Calculated properties

At the SCAN+rVV10 level, CaCdAsCl in R-3m, No. 166 shows a calculated VBM–CBM gap of 1.38 eV.

At the rVV10 level, AuC<sub>2</sub>N<sub>3</sub> in Cmcm, No. 63 (under biaxial strain of -2.4% in the (001) plane) (remark: without LO-TO splitting) shows a highest-frequency Γ mode without LO–TO splitting of 2352 cm⁻¹.

At the TM level, Nb<sub>3</sub>Al in P4/mmm, No. 123 shows a DOS near E<sub>F</sub> (about ±0.4 eV) of 0.702 states/eV per atom.

According to optB86b-vdW+SOC, VIrGa in P-62m has a DOS near E<sub>F</sub> (about ±0.2 eV) of 0.556 states/eV per atom.

At the r2SCAN+SOC level, SnPb5Si2 in I-4 (remark: doubtful: it includes the strain energy of another functional's geometry) shows a formation energy per atom of 0.28 eV/atom.

At the r2SCAN level, Ca<sub>3</sub>PBr<sub>3</sub> in Pm-3m, No. 221 (-1.5% uniaxial strain parallel to [001]) shows a total (electronic + ionic) dielectric constant of 10.1.

At the r2SCAN level, Hf2CSn MAX phase in P63/mmc (+2.25% shear strain between [1-100] and [0001]) (remark: without LO-TO splitting) shows a highest-frequency Γ mode without LO–TO splitting of 588 cm⁻¹.

At the PET-OMat-S (machine-learned potential) level, Y<sub>3</sub>ScCu<sub>4</sub> in P4/mmm, No. 123 shows a lowest Γ-point phonon frequency excluding acoustic modes (imaginary reported as negative) of 57.87 cm⁻¹.

At the HISS level, In3AlP3Bi in Cm shows a calculated VBM–CBM gap of 0.52 eV.

According to rVV10, VN<sub>2</sub>S<sub>6</sub> in R3, No. 146 (under biaxial strain of +2.25% in the (0001) plane) has an average volume per atom of 18.6 A^3/atom.

According to r2SCAN, Rb4BeAs2 in R-3m (on the lattice of Cs4BeAs2) (remark: doubtful) has a total (electronic + ionic) dielectric constant of 9.8.

According to r2SCAN, TaV<sub>2</sub>Mo<sub>5</sub> in I4/mmm, No. 139 has a calculated VBM–CBM gap of 0.00 eV.

According to PBEsol, FeCo2Ir6 in P-31m (remark: not the ground state) has a calculated VBM–CBM gap of 0.00 eV.

According to r2SCAN, In<sub>3</sub>WTe<sub>2</sub> in I4/mmm, No. 139 has a lowest Γ-point phonon frequency excluding acoustic modes (imaginary reported as negative) of -25.75 cm⁻¹.

At the SCAN level, NbNiSi in P4/nmm shows a formation energy per atom of -0.72 eV/atom.

According to PBEsol, YZrZn<sub>4</sub> in F-43m, No. 216 has an average volume per atom of 17.1 A^3/atom.

According to rSCAN, Rb<sub>4</sub>HCl<sub>2</sub>Br in P2/m, No. 10 (under uniaxial strain of +1% in the [100] direction, other dimensions fixed) has a calculated direct gap E<sub>g</sub>,dir of 3.978 eV.

According to r2SCAN, TiRh3 in Pm-3m (+3% uniaxial strain along [001]) (remark: without LO-TO splitting) has a highest-frequency Γ mode without LO–TO splitting of 217 cm⁻¹.

As measured, Mo (bcc, Im-3m) has an electron–phonon coupling constant of 0.41 (by McMillan's formula, Coulomb pseudopotential taken as 0.13). At the PBEsol level, bcc Mo (under biaxial strain of +1.6% in the (110) plane) shows an electron-phonon coupling strength λ of 0.441 and an electron mean free path at 300 K of 12.08 nm.

According to PBEsol, NaO<sub>3</sub> in P2<sub>1</sub>, No. 4 has a DOS near E<sub>F</sub> (about ±0.2 eV) of 1.157 states/eV per atom, a modulus of rigidity (Hill average) of 5.05 GPa, a Hill Young's modulus E<sub>H</sub> of 14.05 GPa, a Poisson's ratio (Hill) of 0.391, a longitudinal sound speed in the polycrystalline material of 3.588 km s⁻¹ and a v<sub>t</sub> (polycrystal) of 1.517 km s⁻¹.

At the r2SCAN level, Cs<sub>2</sub>HgClBr<sub>3</sub> in Immm, No. 71 ((100) in-plane biaxial strain of +1%, no out-of-plane cell relaxation) shows a lowest Γ-point phonon frequency excluding acoustic modes (imaginary reported as negative) of 30.19 cm⁻¹, a mean high-frequency relative permittivity of 3.313 and a static refractive index n(0) averaged over directions of 1.820.

At the PET-OMat-S (machine-learned potential) level, MnCd3O4 in Pmmm shows an average volume per atom of 13.2 A^3/atom.

According to r2SCAN, Co<sub>5</sub>Al<sub>4</sub>Ge in P4/mmm, No. 123 (under uniaxial strain of +1% in the [001] direction, other dimensions fixed) has a mean distance to the closest neighbouring atom of 2.455 Å, a shortest center-to-vertex distance in the Co coordination polyhedron of 2.443 Å and a longest Co–neighbour distance in the first coordination sphere of 2.906 Å.

According to AM05, RhPt<sub>3</sub> in P4/mmm, No. 123 has a formation energy per atom of -0.01 eV/atom.

According to LDA (VWN), ordered Ba<sub>0.5</sub>Sr<sub>0.25</sub>Ca<sub>0.25</sub>Se in Cmmm, No. 65 has a calculated VBM–CBM gap of 1.88 eV.

At the PBEsol level, Mo<sub>3</sub>RhPt<sub>2</sub> in P4/mmm, No. 123 shows a lowest Γ-point phonon frequency excluding acoustic modes (imaginary reported as negative) of 82.43 cm⁻¹.

According to WC, Cu<sub>3</sub>Rh in P6<sub>3</sub>/mmc, No. 194 has a calculated VBM–CBM gap of 0.00 eV.

At the r2SCAN level, AlCo<sub>3</sub>Pt<sub>2</sub> in P2/m, No. 10 (with the lattice vectors of FeCo<sub>3</sub>Pt<sub>2</sub>) (remark: doubtful: the cells may differ in a second way, such as a distortion that only some of them made, so their differences needn't come from the stated change; without LO-TO splitting) shows a highest-frequency Γ mode without LO–TO splitting of 393 cm⁻¹.

At the HSE06 level, Heusler Co<sub>2</sub>MnSb in Fm-3m, No. 225 shows a formation energy per atom of -0.26 eV/atom.

According to r2SCAN+rVV10, HfPt<sub>2</sub>S<sub>4</sub>Se<sub>2</sub> in P-3m1, No. 164 (with the lattice vectors of HfSn<sub>2</sub>S<sub>4</sub>Se<sub>2</sub>) has a mean distance to the closest neighbouring atom of 2.497 Å and an average distance from the Pt site to its 6 nearest neighbors of 2.473 Å.

According to r2SCAN, CaMgGe3 in Pmn21 has an average volume per atom of 24.5 A^3/atom.

According to r2SCAN, ordered Ga<sub>0.2</sub>Al<sub>0.8</sub>P<sub>0.6</sub>As<sub>0.4</sub> in R3m, No. 160 has an average electron effective mass of 0.34 mₑ.